Computed values

formula & method & remark & forward activation barrier from the adsorbed reactant [eV] \\
\hline
RuH$_2$(PF$_3$)$_4$(ads) → RuH(PF$_3$)$_4$(ads) + H(ads) on RuAl(110) with mixed Al/Ru termination & RPBE//rev-vdW-DF2 & a pose with a barely broken bond is lower; an earlier saddle may be higher; further bonds break past the saddle; the reactant is unbound in this method, so this means little & 0.15 \\